Calculated properties

* La₇GaBi₂N₂ [I4/mmm, No. 139]: r²SCAN+rVV10 quadrupole coupling size (Bi) 133 MHz, highest NQR line (Bi) 22.2 MHz, field gradient Vzz (N) 0.43 ×10²¹ V/m², field gradient's asymmetry (N) 0.00, quadrupole coupling size (N) 0.211 MHz, highest NQR line (N) 0.158 MHz
* Fe₃Ni₄Pt [Pmma, No. 51]: r2SCAN magnetic moment 1.50 μB per atom
* CuPd2F6 [P42/mnm]: r2SCAN hole mass (in the ab plane) 2.5 m_e
* ScTe4 [P4/mcc]: r²SCAN+rVV10 states at Fermi level with spin-orbit coupling 0.38 per eV per atom
* Rh₇Te [Fm3̄m, No. 225]: r2SCAN states at Fermi level with spin-orbit coupling 0.96 per eV per atom
* MgNi₃P₂ [C2/m, No. 12]: r2SCAN nearest neighbours (Ni–P) 2.14 Å, nearest neighbours (Mg–P) 2.69 Å, nearest neighbours (Mg–Ni) 2.73 Å
* La₃Ni₄Zn₄ [Immm, No. 71]: r2SCAN reflectance (450 nm) 59 %, reflectance (550 nm) 61 %, reflectance (633 nm) 62 %, reflectance (650 nm) 62 %
* InNbSeS [P3m1, No. 156]: r2SCAN quadrupole coupling size (Nb) 37.4 MHz, highest NQR line (Nb) 6.23 MHz, field gradient Vzz (Se) 1.19 ×10²¹ V/m², field gradient's asymmetry (Se) 0.00, field gradient Vzz (S) 1.42 ×10²¹ V/m², field gradient's asymmetry (S) 0.00
* Ti2WRh [P4/mmm]: r2SCAN nearest neighbours (Ti–Rh) 2.71 Å, nearest neighbours (Ti–W) 2.71 Å
* V4O3F9 [C2]: r²SCAN+U electron effective mass 25.00 electron masses
* YMg₂Au₈ [C2/m, No. 12]: r2SCAN electrons per atom (filled shells, Y 4d) 2.3, band centre from the Fermi level (filled shells, Y 4d) -3.39 eV, electrons per atom (filled shells, Au 5d) 9.7, band centre from the Fermi level (filled shells, Au 5d) -4.78 eV
* ScZr2FeCu2Al3 [Amm2]: r2SCAN plasma frequency 1.79 eV, rms Fermi velocity 1.98 ×10⁵ m/s, resistivity times mean free path 33.0 ×10⁻¹⁶ Ω m², lowest plasma frequency 1.29 eV, highest plasma frequency 2.21 eV, resistivity times mean free path along best axis 24.2 ×10⁻¹⁶ Ω m²
* BaPdZnGe₂ [I4̄m2, No. 119]: r2SCAN field gradient Vzz (Ba) 0.92 ×10²¹ V/m², field gradient's asymmetry (Ba) 0.00, quadrupole coupling size (Ba) 5.23 MHz, highest NQR line (Ba) 2.61 MHz, field gradient Vzz (Pd) 0.64 ×10²¹ V/m², field gradient's asymmetry (Pd) 0.00
* Ba₅SrLa₂Fe₄O₁₅ [Cc, No. 9]: r²SCAN+U shifted to the HSE06 gap onset of direct absorption at 1 per μm 4.07 eV, theoretical onset above band gap 0.18 eV, onset of direct absorption at 10 per μm 4.88 eV, direct absorption at 589 nm 0.00 per μm, efficiency of an ideal solar cell 0.5 μm thick by direct absorption 0.0 %
* ScOsH5 [Cmcm], 189Os Mössbauer spectrum: r2SCAN isomer shift against a source of ¹⁸⁹Ir (Os) 0.36 mm/s
* BaMnAsO₆ [P312, No. 149]: r²SCAN+U theoretical band gap 0.00 eV
* MgHfCu₂ [Fm3̄m, No. 225]: r2SCAN wavelength (dip in reflectance) 500 nm, reflectance (dip in reflectance) 37 %
* CuPtSbO₆ [P3̄1c, No. 163]: r2SCAN density 8.05 g/cm³
* Ca₂Ni₃GaAs₄ [P4̄m2, No. 115]: r2SCAN colour CIELAB (L*) 68, colour CIELAB (a*) 6, colour CIELAB (b*) -4, colour CIELAB (C*) 7
* As₂Te₂S [R3̄m, No. 166]: GW (G0W0 from r²SCAN) theoretical band gap 0.93 eV
* PdPt₇ [Fm3̄m, No. 225]: r2SCAN mean Bader basin volume (Pd) 13.5 Å³, mean Bader basin volume (Pt) 15.5 Å³
* SrRu₂Al₂B [P4/mmm, No. 123]: r2SCAN mean interband ε2 from 800 to 2500 nm 18
* Ni₅ZnP [P4/mmm, No. 123]: r2SCAN bulk modulus 200 GPa
* CsRbAs2S4 [C2]: r²SCAN+rVV10 field gradient Vzz (Cs) 7.82 ×10²¹ V/m², field gradient's asymmetry (Cs) 0.84, quadrupole coupling size (Cs) 0.648 MHz, highest NQR line (Cs) 0.129 MHz, field gradient Vzz (Rb) 3.41 ×10²¹ V/m², field gradient's asymmetry (Rb) 0.79
* Mg₃Zr₂In₃ [Pmmm, No. 47]: r2SCAN absorption of a small sphere in water (400 to 700 nm) 15 μm²/μm³, absorption of a small sphere in water (700 to 1350 nm) 5.4 μm²/μm³
* CsTlSO4 [Cmcm]: r2SCAN mean Bader charge (Cs) 0.89 e, mean Bader charge (Tl) 0.86 e, mean Bader charge (S) 4.02 e, mean Bader charge (O) -1.44 e
* Rb₄PdP₂Se₈ [P1̄, No. 2]: r²SCAN+rVV10 field gradient Vzz (P) -2.10 ×10²¹ V/m², field gradient's asymmetry (P) 0.90
* Li₅MnH₈ [Cmmm, No. 65]: r2SCAN electron effective mass 3.70 electron masses
* RaPo [Fm3̄m, No. 225]: r2SCAN r2SCAN gap without the coupling 2.04 eV
* Li₅VCl₈ [Cmmm, No. 65]: HSE06 theoretical band gap 3.08 eV
* Sc5RuCu4 [P4/mmm]: r2SCAN mean Bader basin volume (Sc) 11.3 Å³, mean Bader basin volume (Ru) 24.0 Å³, mean Bader basin volume (Cu) 22.0 Å³
* NaCaCrH6 [F-43m]: r2SCAN electron density of states mass 3.3 m_e, effective density of conduction states at 300 K 1.5e+20 per cm³, distance to the next conduction band of its spin 0.00 eV, hole density of states mass 46 m_e, effective density of valence states at 300 K 7.9e+21 per cm³, distance to the next valence band of its spin 0.00 eV